DFT results

F-43m NbRuSb (110) on P-4m2 Ga2AsP (112) [zincblende (110)] | r²SCAN+rVV10 with HSE06 band edges | valence offset (film less substrate): -0.17 eV | conduction offset (film less substrate): -0.94 eV
I-42d ZnSiAs2 (101) on I-42d CuAlSe2 (101), coincidence cell 2 | r²SCAN+rVV10 with HSE06 band edges (remark: this method missed its lab check) | valence offset (film less substrate): 1.03 eV | conduction offset (film less substrate): 0.41 eV
I4/mmm Sr2ZnN2 (110) on R-3m KLaTe2 (10-14) | r²SCAN+rVV10 with HSE06 band edges | valence offset (film less substrate): -0.41 eV | conduction offset (film less substrate): -0.75 eV
I-42d CuAlS2(103) on I-42d CuBSe2(103) | r²SCAN+rVV10 with HSE06 band edges (remark: not checked against measurements) | valence offset (film less substrate): -0.90 eV | conduction offset (film less substrate): -0.11 eV
P3121 GeO2 (10-11) on I4/mmm Sr4P2O (001) | r²SCAN+rVV10 with HSE06 band edges | valence offset (film less substrate): -3.79 eV | conduction offset (film less substrate): -0.26 eV
Pnma Ca2Si(011) on Cmcm BaCu4S3(010) | r²SCAN+rVV10 with HSE06 band edges | valence offset (film less substrate): 0.67 eV | conduction offset (film less substrate): 0.48 eV
P63mc GaN (10-10) on 6H SiC (0001)A, coincidence cell 2 | HSE06 (remark: this method missed its lab check) | valence offset (film less substrate): -0.82 eV | conduction offset (film less substrate): -0.51 eV
P-4m2 InGaP2 (001) [zincblende (100)] on I-42d ZnGeAs2 (100), coincidence cell 3 | r²SCAN+rVV10 with HSE06 band edges (remark: not checked against measurements) | valence offset (film less substrate): -0.50 eV | conduction offset (film less substrate): 0.26 eV